Calculated properties

According to r²SCAN, an added Ir atom in a-ZnSnO3 (q = +3, ensemble mean over amorphous models, lowest-energy site in each) (remark: this method missed its lab check; a learned potential made the glass) has a distance from Ir to its nearest atom of 1.94 Å.